Computed values

* α-cristobalite SiO2(101) with 4.9 single silanols per nm², surface O atom (bonded to Si, and to Hf of the adsorbate; 0.4 Å below the adsorbate-free surface's top heavy atom) beside the adsorbed product of the step Hf-O-H* + AlMe3 → Hf-O-AlMe2* + CH4 (earlier: HfCl4 binds at O-H and loses Cl as HCl, then H2O replaces the grafted group's Cl with OH, releasing HCl (three times)), coverage 0.61 per nm²: PBEsol ΔSCF on r²SCAN+rVV10 geometries (remark: its lab check passed, but had no case like this; the product may have lower forms) core-level O 1s binding energy (from the vacuum level of the adsorbate-free surface, calibrated to one measured line) 537.34 eV, core-level O 1s binding-energy shift (relative to the substrate's own line) -0.60 eV
* clean monoclinic HfO2(-111) surface, surface O atom (bonded to 2 Hf, and to Si of the adsorbate; 0.1 Å above the adsorbate-free surface's top heavy atom) beside the adsorbed product of the step SiMe3(NMe2) → SiMe3* + NMe2*, θ = 0.76 nm⁻²: r²SCAN ΔSCF on r²SCAN+rVV10 geometries (remark: its lab check passed, but had no case like this; the product may have lower forms) core-level O 1s binding energy (from the vacuum level of the adsorbate-free surface, calibrated to one measured line) 536.15 eV, core-level O 1s binding-energy shift (relative to the substrate's own line) 0.67 eV, initial-state part of the O 1s shift (relative to the substrate's own line) 0.06 eV, final-state (screening) part of the O 1s shift (relative to the substrate's own line) 0.61 eV